DFT results

Within PET-OMAD-S (machine-learned potential), Bi3Sb2Se in No. 71 (remark: without LO-TO splitting) is found to have a maximum zone-center phonon frequency (no LO-TO splitting) of 120 cm-1.
Within PBEsol, HfTi3Ge4 in Pmmm is found to have a near-Fermi-level density of states (DOS, window half-width ≈ 0.2 eV) of 0.539 states/eV per atom.
chromium nickel gallium carbide (Cr4NiGaC2) in No. 187 was studied in PBEsol (remark: doubtful: two programs disagree under PBEsol), where its extinction coefficient at 589 nm equals 3.773.
Within r2SCAN, low-temperature orthorhombic La2CuO4 (-1.5% isotropic strain within the (001) plane) is found to have a near-Fermi-level density of states (DOS, window half-width ≈ 0.4 eV) of 0.147 states/eV per atom, an energy difference ΔE with respect to the unstrained lattice of 4.740 meV/atom and an average in-plane normal stress (+ tensile, − compressive) of -3.528 GPa.
Within PBEsol, aluminum hafnium titanium nitride (AlHfTi2N4) in No. 10 (in the ScHfTi2N4 lattice) is found to have a near-Fermi-level density of states (DOS, window half-width ≈ 0.2 eV) of 0.408 states/eV per atom.
Within LC-ωPBE, potassium sodium yttrium chloride (K2NaYCl6) in No. 148 is found to have a theoretical band gap Eg of 12.12 eV.
Within PBEsol, holmium indium selenide (HoInSe2) in No. 166 is found to have an average Fermi velocity of 0.534 10⁵ m/s, a spin polarization near EF of -88.70 % and a largest atomic spin magnetic moment of 3.700 Bohr magnetons.
strontium palladium germanide (SrPd5Ge2) in No. 71 (+2.4% isotropic strain within the (001) plane) was studied in r2SCAN, where its cell parameter a equals 4.076 Å, its b-axis lattice constant equals 7.359 Å, its c lattice constant equals 9.778 Å, its mass per unit volume equals 8.662 g/cm3, its nearest-neighbor distance averaged over all atoms equals 2.546 Å and its shortest Sr nearest-neighbour distance equals 3.213 Å.
Within PBEsol+D3, LaAgPb2Al intermetallic in No. 119 is found to have a near-Fermi-level density of states (DOS, window half-width ≈ 0.2 eV) of 0.379 states/eV per atom.
Within rMS-RPBEl, C17H10N5O8S4 in No. 2 (remark: doubtful) is found to have a reciprocal of the direction-averaged inverse hole effective mass of 2.938 mₑ.
Within PET-MAD-S 1.6 (machine-learned potential), AgAu2AsTe4 in No. 121 (remark: without LO-TO splitting) is found to have a maximum zone-center phonon frequency (no LO-TO splitting) of 168 cm-1.
Within rSCAN, iron gallium germanide (Fe6GaGe) in No. 123 is found to have a volume of 12.2 Å3/atom.
Within MACE-MPA-0 (machine-learned potential), Ba3Sr2CaPd3Ag3 in C2 (+1% biaxial strain in the (100) plane) is found to have a volume of 31.9 Å3/atom.
Within PBEsol+D3, InGaAs2 in Pmm2 is found to have a formation energy of -0.01 eV atom⁻¹.
Within PBEsol, ordered Sn0.4375Ge0.4375Si0.125 in No. 156 (-2% isotropic strain within the (10-10) plane) is found to have an energy difference ΔE with respect to the unstrained lattice of 8.725 meV/atom and an average in-plane normal stress (+ tensile, − compressive) of -2.449 GPa.
Within r2SCAN, silver cadmium tin telluride (Ag2CdSnTe4) in No. 121 is found to have a formation energy of -0.27 eV atom⁻¹.
CuS2O7 in No. 2 was studied in vdW-DF2, where its net magnetic moment μ equals 0.10 μB per atom.
ordered Sn0.75Si0.75Ge0.5C in No. 25 was studied in BEEF-vdW, where its near-Fermi-level density of states (DOS, window half-width ≈ 0.4 eV) equals 0.146 states/eV per atom.
BaSbO3 in No. 12 (ε_[001] = +1.5%, uniaxial) was studied in r2SCAN, where its volume equals 15.3 Å3/atom.
ordered Ba0.5Sr0.5IrRh2In4 in No. 10 was studied in mBEEF (remark: doubtful: it includes the strain energy of another functional's geometry), where its formation energy equals -0.36 eV atom⁻¹.
Within LDA, Pb2MgSeTe2 in No. 139 is found to have a formation energy of -0.53 eV atom⁻¹.
Ru12Al2Ga in I4/m was studied in rSCAN, where its near-Fermi-level density of states (DOS, window half-width ≈ 0.4 eV) equals 1.141 states/eV per atom.
Within r2SCAN, scandium copper oxide (ScCu2O4) in No. 88 is found to have a cell parameter a of 5.443 Å, a c lattice constant of 9.372 Å, a mass per unit volume of 5.646 g/cm3 and a nearest-neighbor distance averaged over all atoms of 1.917 Å.
AlB4N2P3 in No. 160 was studied in HSE06, where its theoretical band gap Eg equals 0.00 eV.